r2SCAN+D3(BJ) gives Na2HOBr (P21/m, no. 11) a calculated VBM–CBM gap of 4.41 eV.

DFT-r2SCAN predicts that BaYAgSe3 (Cmcm) (on the lattice of BaYAgTe3) has a nearest-neighbor distance averaged over all atoms of 2.865 Å and a mean first-shell distance ⟨R⟩ for the Se site of 2.995 Å.